Computed values

When Y3AlO6(110) surface (Cmc21, orthorhombic) (slab: large) is calculated with the study of adsorption in HSE06+D4 (starting from r2SCAN's structures), the F adsorption energy (HSE06+D4) is 0.606 eV.

We ran r2SCAN on Gd2W4O15 (P-1, triclinic) and found that its K0 is 65 GPa.

When CaGa2Te4 (Cccm, orthorhombic) is calculated with HSE06, the theoretical minimum direct energy gap is 1.22 eV and the theoretical band-gap energy (incl. SOC) is 0.89 eV.

We ran r2SCAN on BaTiN2 (P4/nmm) and found that its modulus of rigidity is 49 GPa and its Young's modulus is 129 GPa.

When SnVO4 (Cmmm, orthorhombic) is calculated with HSE06, the theoretical minimum direct energy gap is 2.92 eV.

We ran r2SCAN+rVV10 on NiAs-type palladium antimonide(10-11) surface and found that its work function φ is 4.77 eV.

When Lu2CoRu3 (R-3m) is calculated with r2SCAN, the atomic volume is 16.4 Å3/atom.

When NbSbO4 (P-1, triclinic) is calculated with r2SCAN, the calculated density is 5.54 g/cm^3, the decomposition energy ΔEd (compound minus competing phases) is 42 meV atom⁻¹ and the cohesive energy (E_coh) is 5.63 eV per atom. Experiment gives NbSbO4 (stibiocolumbite, Pna21) a density of 5.68 g/cm³ (calculated from unit cell, X-ray).